{"formula": "the reaction Mo(NH2)F* → Mo(NH2)* + F* on Mo/N-terminated β-Mo2N(001)", "xc": "rev-vdW-DF2", "remark": "this method puts whole depositions too far uphill", "energy of reaction with all species adsorbed separately [eV]": 0.79}